Within a learned potential, harmonic, on a structure that the potential relaxed and DFT didn't, Be8Mg2Se7S3 in P-4m2 (element: Mg) is found to have a lowest Γ-point optical phonon frequency from a machine-learned potential (negative if imaginary) of 44 cm^-1, a maximum phonon frequency at Γ from a machine-learned interatomic potential (no NAC) of 621 cm^-1, a lowest phonon frequency at cell-doubling wavevectors from a machine-learning potential (negative if imaginary) of 19 cm^-1, a most negative phonon frequency (MLIP, 0 if no imaginary modes) of 0 cm^-1, a highest phonon wavenumber calculated with a machine-learning force field of 621 cm^-1 and an average phonon frequency from a machine-learning interatomic potential of 326 cm^-1.
Ta2Ge in Pnma was studied in DFT-r2SCAN, where its D_calc equals 14.26 g/cc, its energy relative to the most stable decomposition products equals 6 meV per atom, its crystal binding energy relative to isolated atoms equals 6.98 eV/atom and its electronic density of states at the Fermi level N(EF) equals 0.33 per eV per atom.
The (010) face of VCs3Se4 in Pnma was studied in DFT-r2SCAN, where its ionisation energy equals 3.8 eV.
Within DFT-r2SCAN, TiV2O6 in P42/mnm (remark: the magnetic order is undecided) is found to have a magnetization M of 0.2 μB/atom.
Within DFT-r2SCAN, lenaite (FeAgS2) is found to have a bulk modulus B of 66 GPa.
Within G₀W₀@r2SCAN, Sc14LiNa6As7S14 in R3 is found to have an electron Fermi-surface complexity factor from one-shot GW of 6.6, a me* (G0W0, lightest direction) of 0.37 mₑ, a G₀W₀ conduction-band effective mass in the heavy-mass direction of 2.69 mₑ, an assured Fermi surface complexity factor for electrons from G0W0 of 6.6 and an assured DOS mass md* for electrons from G₀W₀ of 1.85 mₑ.
Experiment gives BaO2 (I4/mmm) a density of 5.43 g/cm³ (tetragonal). CaC2-type BaO2 was studied in rev-vdW-DF2, where its D_calc equals 5.69 g/cc and its energy relative to the most stable decomposition products equals -177 meV per atom.
Within DFT-r2SCAN, the (112) face of BeZnSe2 in P-4m2 is found to have an ionisation energy of 6.1 eV.